First-principles data

[r2SCAN] α-manganese selenide (space group Fm3̄m, cubic): formation energy from the elements = -0.90 eV/atom [expt.: formation enthalpy = -149 kJ/mol (cubic, 298 K)]
[r2SCAN] Al3B4N (space group P3m1): formation energy from the elements = -0.34 eV/atom
[PBEsol] SrCu2Ge (space group R-3m): formation energy from the elements = -0.28 eV/atom
[r2SCAN] Zr3Ta2Ir3N (space group P63/mcm): formation energy from the elements = -1.09 eV/atom
[r2SCAN] PtSbSe (space group R3): formation energy from the elements = -0.46 eV/atom
[r2SCAN+rVV10] CaSn₂Br₆ (space group P3̄1m, trigonal): formation energy from the elements = -1.26 eV/atom
[r2SCAN] Li₅InB₄ (space group P2/m, monoclinic): formation energy from the elements = -0.23 eV/atom
[r2SCAN] AgHgPS₄ (space group Pc, monoclinic): formation energy from the elements = -0.26 eV/atom
[r2SCAN] BaPdAs (space group P6₃/mmc, hexagonal): formation energy from the elements = -1.07 eV/atom
[r2SCAN] SrIn4 (space group C2/m): formation energy from the elements = -0.41 eV/atom
[r2SCAN+rVV10] gallium oxide (space group R3m, rhombohedral): formation energy from the elements = -2.06 eV/atom [expt.: Ga2O3 (C2/m): formation enthalpy = -2.24 eV/atom (298 K)]
[r2SCAN] MgTiN2 (space group Pmmn): formation energy from the elements = -1.53 eV/atom
[r2SCAN+rVV10] Lu₂GeS₄ (space group C2/m, monoclinic): formation energy from the elements = -1.68 eV/atom
[r2SCAN+rVV10] Na4CuAgSb2 (space group C2/m): formation energy from the elements = -0.39 eV/atom
[HSE06] lead chlorofluoride (space group Pnma, orthorhombic): formation energy from the elements = -1.84 eV/atom [expt.: PbClF (P4/nmm): formation enthalpy = -534.7 kJ/mol (298 K)]
[r2SCAN+U] Na₂LiCoF₆ (space group P3̄1m, trigonal): formation energy from the elements = -2.66 eV/atom
[r2SCAN+rVV10] Hg3V2O8 (space group P-1): formation energy from the elements = -1.57 eV/atom
[r2SCAN+rVV10] bismuth chloride (space group Immm, orthorhombic): formation energy from the elements = -1.18 eV/atom [expt.: BiCl3 (phase not stated): formation enthalpy = -379.1 kJ/mol (298 K)]
[r2SCAN+rVV10] KGa₂I₂Br₅ (space group P1, triclinic): formation energy from the elements = -1.06 eV/atom
[r2SCAN] thallium pyrovanadate (space group P3̄m1, trigonal): formation energy from the elements = -1.87 eV/atom
[vdW-DF3-opt2] Cs₅Ag₃Cl₄ (space group P3̄m1, trigonal): formation energy from the elements = -1.42 eV/atom
[r2SCAN] MgMnB4 (space group Pbam): formation energy from the elements = -0.29 eV/atom
[r2SCAN] K₃NbS₄ (space group I4̄3m, cubic): formation energy from the elements = -1.43 eV/atom
[r2SCAN] MgZr₂Tl (space group Fm3̄m, cubic): formation energy from the elements = 0.00 eV/atom